compound; space group; case; method; remark; result
CaGa2SiN4; I-42m; -; PBEsol; -; bulk modulus 152 GPa
Ca4Sn2N; I41/amd, No. 141; point defect C_N, 1 out of 4; r2SCAN; -; substitution energy 3.1 eV
CaSc2Zr3N6; P-1; -; r2SCAN+D3(BJ)-ATM; -; density of states within about 0.4 eV of the Fermi level 0.200 states/eV per atom
Zr4Cu3; I4/mmm, No. 139; (101)-oriented surface, film thickness 12.7 Å; EAM (force field); -; surface energy 1.5 J/m2
Mg2GeSe4; I-42m, No. 121; point defect V_Mg^{0}, 35-site supercell; PBEsol; -; "net spin moment of the cell 1.997 μB; largest spin moment on one atom 0.152 μB"
Ti5C4O; Immm, No. 71; (001)-oriented surface, film thickness 15.2 Å; r2SCAN; -; surface energy 3.6 J/m2
Ge6C; R3m, No. 160; point defect V_Ge^{0} (site 4 of 12), 42-site supercell; GFN1-xTB (tight binding); -; density of states within about 0.4 eV of the Fermi level 0.333 states/eV per atom
Ba2SeH2; P-3m1, No. 164; (10-11)-oriented surface, film thickness 17.3 Å; HISS; -; theoretical smallest direct gap 2.960 eV
FeGa3; P42/mnm, No. 136; point defect Sc_Fe, 1 out of 8; r2SCAN; -; "lattice constant a 6.321 Å; lattice constant c 6.463 Å; mean distance from the doped site to its 9 nearest neighbours 2.644 Å; change in volume per atom 3.916 %"
LaYS3; P21/m, No. 11; (110)-oriented surface, film thickness 10.6 Å; HSE06; -; "mean distance to the nearest neighbour 2.666 Å; distance between the film's outermost nuclei 9.871 Å; shortest distance between two atoms 2.559 Å"
tetragonal SrCuO2; -; point defect Sc_Sr, 1 out of 8; BEEF-vdW; -; density of states within about 0.4 eV of the Fermi level 0.178 states/eV per atom
Ni2AuAgSn4; C2/m; (010) surface, 4.1 Å film; r2SCAN+rVV10; -; surface energy 1.1 J/m2
RuCo3; P-3m1, No. 164; -; PBEsol; -; theoretical band gap 0.0 eV
YSi3; I4/mmm, No. 139; point defect Ca_Y (17-fold site), 1 out of 8; HSE06; -; density of states within about 0.4 eV of the Fermi level 0.278 states/eV per atom
YMn2Si2; I4/mmm, No. 139; -; PBEsol; -; magnetic moment 0.7 μB/atom
Heusler TiCo2Al; -; point defect Nb_Al, 1 out of 8; PBEsol; -; "lattice constant a 5.802 Å; mean distance from the doped site to its 8 nearest neighbours 2.492 Å; change in volume per atom 2.111 %"
Hf4NiAl; P4/mcc, No. 124; point defect V_Ni^{0}, 24-atom supercell, elemental reference states; r2SCAN; -; formation energy 2.3 eV
PtCu3Zn4; Pmma, No. 51; point defect Al_Zn (site 2 of 2), 1 out of 16; r2SCAN+SOC; -; density of states within about 0.4 eV of the Fermi level 0.282 states/eV per atom
YAlNb2O8; C2, No. 5; -; r2SCAN; doubtful; hole mass (harmonic mean over directions) 2.566 m_e
Mg3GaAlN4; Cc; neutral Al-on-Mg antisite (site 3 of 3), 36-atom cell, from the pure elements; HSE06; doubtful: it includes the strain energy of another functional's geometry; formation energy 2.2 eV
LiBaAlF6; P312; (11-20) surface, 10.3 Å film; SCAN+rVV10; doubtful: it includes the strain energy of another functional's geometry; surface energy 0.7 J/m2
LiCaN; P42/mmc, No. 131; point defect V_Ca^{0}, 24-site supercell; PBEsol; -; largest spin moment on one atom 0.313 μB
Sc2IrO6; P42/mnm, No. 136; point defect F_i^{0}, 36-atom supercell, elemental reference states; r2SCAN+rVV10; -; formation energy -1.0 eV
La3Ir4P4; Immm; neutral La vacancy (14-fold site), 33-atom cell; TM; -; density of states within about 0.4 eV of the Fermi level 0.442 states/eV per atom
W5MoIr5Cu; Pm; V substituting for W (site 5 of 5), 1 in 10; MS0; -; density of states within about 0.4 eV of the Fermi level 0.609 states/eV per atom
W3PN2; R32; -; PBEsol; -; "transverse speed of sound in a polycrystal 1.916 km/s; elastic Debye temperature 284.4 K"
Sc4AgCu2Zn; R-3m; neutral Ag vacancy, 32-atom cell, from the pure elements; PBEsol; -; formation energy 1.2 eV
KTe; P63/mmc, No. 194; (11-20)-oriented surface, film thickness 5.6 Å; PBEsol; -; surface energy 0.2 J/m2
CaMgIn; P31m, No. 157; -; HSEsol; -; density of states within about 0.4 eV of the Fermi level 0.476 states/eV per atom
ordered Hf2Sn0.5Ge0.5; P4/mcc, No. 124; (101)-oriented surface, film thickness 6.3 Å; PBEsol; -; surface energy 1.9 J/m2
tetragonal SrMoO4; -; point defect Gd_Sr, 1 out of 4; PBEsol; -; "lattice constant a 5.329 Å; lattice constant c 11.65 Å; mean distance from the doped site to its 8 nearest neighbours 2.424 Å; change in volume per atom -4.002 %"
SbP; P-1; sheet, 1 layer; r2SCAN+D3(BJ); doubtful; work function 4.5 eV